formula, symmetry, functional, result
Mg3HfBe2B26, P-1, r²SCAN, formation energy -0.1 eV/atom
Rh3InAl2, P4/mmm, r²SCAN, density ρ 9.23 g/cc; formation energy ΔEcp relative to the most competing phases 12 meV atom⁻¹; E_coh 5.25 eV/atom; N(EF) 0.28 per eV per atom
Ca4Lu2O7, R-3m, HSE, computed minimum direct band gap 5.75 eV
La3CuSnS7(10-10) slab, P63, r²SCAN, E_vac − E_VBM 5.7 eV